First-principles data

Q: What does harmonic transition-state theory on r2SCAN+rVV10//rev-vdW-DF2 give for the loss of one F atom from adsorbed BHF to the Mo(110) surface, leaving BH* and F* (remark: the same calculation in rev-vdW-DF2 missed its lab check on barriers)?
A: The log10 of the forward rate constant in s⁻¹ (200 °C) is 0.4, the log10 of the forward rate constant in s⁻¹ (300 °C) is 2.5, the log10 of the forward rate constant in s⁻¹ (400 °C) is 4.0 and the log10 of the backward rate constant in s⁻¹ (300 °C, per site at unit coverages) is 2.6.

Q: What does r2SCAN give for the Σ61 (954)[-111] symmetric tilt grain boundary in bcc W?
A: The shortest W-W distance is 2.53 Å.

Q: What does r2SCAN give for GaAs (F-43m) with S replacing 3.12% of the As atoms (6.9×10²⁰ cm⁻³) (periodically repeated neutral dopants, lattice constants fixed at the undoped r2SCAN values, no SOC) (remark: not checked against measurements)?
A: The energy of the conduction valley at L relative to the band edge (undoped host) is 0.409 eV and the change on doping in the energy of the conduction valley at L relative to the band edge is 0.096 eV.

Task: estimate the harmonic transition-state theory on optB88-vdW//rev-vdW-DF2 result for scission of surface-bound CH2OH into surface-bound CH2 and OH on the N/Ti termination of TiN(100) (remark: the same calculation in rev-vdW-DF2 missed its lab check on barriers).
Answer: log10 of the forward rate constant in s⁻¹ (200 °C) 6.8, log10 of the forward rate constant in s⁻¹ (300 °C) 8.0, log10 of the forward rate constant in s⁻¹ (400 °C) 8.8 and log10 of the backward rate constant in s⁻¹ (300 °C, per site at unit coverages) 4.7

Task: estimate the r2SCAN ΔSCF result for a defect pair of a N substitutional on O and an Al substitutional on Hf in monoclinic HfO2 (charge +2, on the O site with 3 Hf at 2.04 to 2.14 Å, atom: Al with 4 O at 1.82 to 1.90 Å and 1 N at 1.89 Å, part of the defect) (remark: such values missed their lab check, which had only other elements).
Answer: core-level Al 2p binding-energy shift (relative to Al on Hf's site at charge -1) 0.05 eV, initial-state part of the Al 2p shift (relative to Al on Hf's site at charge -1) 0.07 eV and final-state (screening) part of the Al 2p shift (relative to Al on Hf's site at charge -1) -0.02 eV

Task: estimate the HSE06 on r2SCAN+rVV10 geometries result for wurtzite GaN with 6.25% B on the cation sublattice (0 GPa, one Ga45B3N48 quasirandom supercell, lowest of the unconstrained ferroelectric switching paths found, 48 formula units) (remark: not checked against measurements).
Answer: switching barrier 109.7 meV per formula unit

Q: What does PBE0-D3(BJ)/SMD//B3LYP-D4 give for the aqueous cleavage of the Ga-O bond of [Ga(H2O)5-OH2]³⁺ by water (3 further explicit waters, in pure water, water exchange) (remark: this method missed its lab check; continuum solvation is poor at so high a charge)?
A: The Gibbs energy of the reactant complex relative to the separated reactants (25 °C) is -50.5 kJ/mol, the Gibbs energy of the transition state relative to the separated reactants (Ga-O breaks, 25 °C) is -4.9 kJ/mol and the Gibbs energy of the product complex relative to the separated reactants (25 °C) is -45.9 kJ/mol.

Task: estimate the HSE06 on r2SCAN geometries result for an O atom (bonded to 2 In and 1 Ga; 2.62 Å from the defect) at interstitial H (charge +1; as a hydroxyl; nearest metals In at 2.5 Å, In at 2.7 Å, In at 2.7 Å, In at 2.9 Å and In at 3.2 Å) in amorphous In-Ga-O with In:Ga = 3:1 (remark: such values missed their lab check; a learned potential made the glass).
Answer: quadrupole coupling C_Q of ¹⁷O -2.37 MHz

Q: What does RPBE give for an Au(111) substrate with a pseudomorphic Ti coating (remark: the same calculation in r2SCAN+rVV10 missed its lab check on wetting)?
A: The energy per atom to add monolayer 1 from the unstrained bulk metal (negative if it wets) is 0.39 eV, the energy per atom to add monolayer 2 from the unstrained bulk metal is -0.26 eV, the energy per atom to add monolayer 3 from the unstrained bulk metal is 0.11 eV, the change in surface energy from the first monolayer, against the bulk metal is 0.81 J/m², the binding energy per atom of the first monolayer against free atoms (positive if bound) is 4.42 eV and the energy per atom to bury the first monolayer under the substrate's top layer is -1.03 eV.

Q: What does HSE06 on r2SCAN geometries give for an O atom (bonded to 1 In and 3 Zn; 3.35 Å from the defect) at an O vacancy (charge 0; the missing O was bonded to 1 In and 3 Zn; nearest metals Zn at 1.6 Å, Zn at 1.8 Å, In at 1.9 Å, Zn at 3.1 Å and Zn at 3.2 Å) in amorphous In-Zn-O with In:Zn = 1:3 (remark: such values missed their lab check; a learned potential made the glass; it may ionize in a larger cell)?
A: The quadrupole coupling C_Q of ¹⁷O is 1.54 MHz.

Task: estimate the HSE06 result for a defect pair of a F interstitial and an Al substitutional on Si in α-quartz SiO2 (charge +1, spin 1/2, about C1 symmetry, nucleus: F with 1 O at 1.41 Å, part of the defect, 2.98 Å from the atom with the most spin) (remark: a lower, rearranged state exists; HSE06, which gave the structure, may spread the hole too far; in a test radical the isotropic part was over 25% off the all-electron value).
Answer: isotropic ¹⁹F hyperfine coupling a -4.29 MHz and axial ¹⁹F hyperfine coupling b (A∥ = a + 2b) 0.87 MHz

Task: estimate the HSE06 on r2SCAN geometries result for a Ga atom (bonded to 4 O; 2.76 Å from the defect) at an O vacancy (charge +2; the missing O was bonded to 2 Ga and 1 Zn; nearest metals Zn at 1.7 Å, Ga at 2.6 Å, Ga at 2.8 Å, Ga at 3.6 Å and Ga at 3.7 Å) in amorphous InGaZnO4 of low density (5.24 g/cm³) (remark: such values missed their lab check; a learned potential made the glass; includes a lasting rearrangement of the glass).
Answer: quadrupole coupling C_Q of ⁷¹Ga 16.9 MHz

Q: What does PBE0-D3(BJ)//ωB97X-D3(BJ) give for dissociative electron attachment to gas-phase PFBr yielding PBr⁻ + F (remark: not checked against measurements)?
A: The thermochemical threshold energy at 0 K is 3.49 eV.

Task: estimate the DD-PBE0 on r2SCAN geometries result for Na_i in amorphous Ta2O5 (EF halfway between the valence and conduction band edges) (remark: not checked against measurements; a learned potential made the glass).
Answer: most stable charge state 1 e

Task: estimate the r2SCAN with HSE06 band edges result for a Sb substitutional on Ga in CuAu-I AlGaAs2 (ordered structure, atoms exchanged with the bulk elements) (remark: not checked against measurements).
Answer: formation energy with Fermi level in mid gap 2.47 eV and most stable charge with Fermi level in mid gap 1 e

Task: estimate the ωB97M-V//ωB97X-D3(BJ) result for gaseous Ni(MeCp) (name: (methylcyclopentadienyl)nickel) (remark: not checked against measurements; a ground state's spin is unsure).
Answer: adiabatic electron affinity 0.61 eV and anion vertical detachment energy 0.73 eV

Task: estimate the B2GP-PLYP-D3(BJ)//ωB97X-D3(BJ) result for the gas-phase dissociative electron attachment e⁻ + AlMe3(OMe2) → AlMe2(OMe2)⁻ (as loosely held pieces) + CH3 (remark: not checked against measurements).
Answer: thermochemical threshold energy at 0 K 3.35 eV

Task: estimate the optB88-vdW//PBE0-D3(BJ) result for the gas-phase reaction AlH(CH3)F → AlF + CH4 (remark: the same calculation in ωB97M-V missed its lab check on main-group barriers).
Answer: activation enthalpy at 298 K (one step) 313.0 kJ/mol

Task: estimate the HSE06 result for PbMgCa (Pnma) (r²SCAN meta-GGA geometry, axes labelled c, a, b from longest to shortest) (remark: its Fermi surface is small, so slight doping could change this greatly).
Answer: mean Fermi velocity 2.86 ×10⁵ m/s

Q: What does PBEsol give for an adsorbed Ir monomer on Cu(110) stretched biaxially by 3% (remark: not checked against measurements; the adatom is metastable, as it's lower once it enters or rearranges the surface)?
A: The hopping diffusion barrier in the easiest direction is 0.526 eV, the hopping diffusion barrier in the second easiest direction is 2.101 eV and the barrier for exchange with a surface atom is 0.334 eV.

Q: What does harmonic transition-state theory on r2SCAN+rVV10//rev-vdW-DF2 give for I loss from SiI3OH* to give SiI2OH* and I* on the Si-terminated (10-11) facet of hexagonal-phase MoSi2 (remark: the same calculation in rev-vdW-DF2 missed its lab check on barriers)?
A: The log10 of the forward rate constant in s⁻¹ (200 °C) is 4.9, the log10 of the forward rate constant in s⁻¹ (300 °C) is 6.2, the log10 of the forward rate constant in s⁻¹ (400 °C) is 7.1 and the log10 of the reaction probability per collision from the gas (300 °C) is -5.0.

Task: estimate the HSE06 + Boltzmann transport with a constant relaxation time result for ThCr2Si2-type Ru2BaAs2 (I4/mmm) (after r2SCAN structural relaxation) (remark: the same calculation in r2SCAN missed its lab check on Hall coefficients for a constant mean free path).
Answer: ordinary weak-field Hall coefficient at 295 K (negative if electron-like) (field along a) 6.86 ×10⁻¹⁰ m³/C, ordinary weak-field Hall coefficient at 295 K (negative if electron-like) (field along c) -14.2 ×10⁻¹⁰ m³/C and ordinary weak-field Hall coefficient at 295 K (negative if electron-like) (averaged over directions) -0.159 ×10⁻¹⁰ m³/C

Q: What does LAK on r2SCAN geometries give for GaN (P63mc) with Sn on 2.08% of the Ga sites (9.2×10²⁰ cm⁻³) (periodic array of neutral dopants, at the undoped r2SCAN lattice, no spin-orbit coupling) (remark: not checked against measurements)?
A: The Fermi level above the conduction band edge (undoped host with as many electrons in jellium) is 1.137 eV.

Task: estimate the HSE06 (partly with r2SCAN force constants) + T-matrix and Boltzmann transport result for a Fe substitutional on Ga in hexagonal GaN (neutral charge state, spin moment 5 μB, defect density 1×10²⁰ cm⁻³, within the RTA at 300 K) (remark: the same calculation in r2SCAN missed its lab check; leaves out scattering by the defect's spin or reorientation).
Answer: phonon frequency (below which 50% of the heat is carried) 3.1 THz and phonon mean free path (below which 50% of the heat is carried) 450 nm